Simulation summary

[PBEsol] Si: silicon with 4 O added and 1 Si removed, structure 9b5f59: relative energy (starting structure = 0) = -0.75 eV